crystal & space group & case & method & remark & result \\
\hline
HfNbGe4 & F222 & - & DFT-PBEsol & - & density of electronic states g(E) within roughly 0.2 eV on either side of the Fermi level 0.308 states/eV per atom \\
InGaSb2N4 & Pm & at the lattice parameters of InGaAl2N4 & DFT (LDA) & - & density of electronic states g(E) within roughly 0.2 eV on either side of the Fermi level 0.138 states/eV per atom \\
PtNiS2 & Pmmm & - & DFT-PBEsol & - & density of electronic states g(E) within roughly 0.2 eV on either side of the Fermi level 0.185 states/eV per atom \\
Ba2Hf2Se3Te3 & P-6m2 & external pressure of 2 GPa & MS2 & - & density of electronic states g(E) within roughly 0.2 eV on either side of the Fermi level 0.275 states/eV per atom \\
W4Mo3 & Fmm2 & - & DFT-PBEsol & - & density of electronic states g(E) within roughly 0.2 eV on either side of the Fermi level 0.538 states/eV per atom \\
WC-type NbN & P-6m2 & -1% biaxial strain in the (0001) plane & optB88-vdW & - & density of electronic states g(E) within roughly 0.2 eV on either side of the Fermi level 0.110 states/eV per atom; strain energy E_s 5.111 meV atom⁻¹; mean in-plane normal stress in the tension-positive convention -7.579 GPa \\
Cd3Bi2 & Pn-3m & - & DFT-PBEsol & doubtful & density of electronic states g(E) within roughly 0.2 eV on either side of the Fermi level 0.402 states/eV per atom \\
MoNbN2 & P4/mmm & on the lattice of HfNbN2 & DFT-PBEsol & - & density of electronic states g(E) within roughly 0.2 eV on either side of the Fermi level 0.675 states/eV per atom; average v_F 5.242 10⁵ m/s; largest on-site spin moment 0.001 Bohr magnetons \\
PdCoOS & R3m & +2.4% uniaxial strain along [0001] & DFT-PBE & doubtful & density of electronic states g(E) within roughly 0.2 eV on either side of the Fermi level 0.452 states/eV per atom \\
ZrSnSe4 & - & 2D sheet & WC & - & density of electronic states g(E) within roughly 0.2 eV on either side of the Fermi level 0.220 states/eV per atom \\
VTiCN & P4/mmm & -1% uniaxial strain parallel to [001] & DFT-PBE & - & density of electronic states g(E) within roughly 0.2 eV on either side of the Fermi level 0.527 states/eV per atom; average v_F 4.967 10⁵ m/s \\
Nb4AlN5 & C2/m & -3% biaxial strain in the (100) plane & AM05 & - & density of electronic states g(E) within roughly 0.2 eV on either side of the Fermi level 0.328 states/eV per atom \\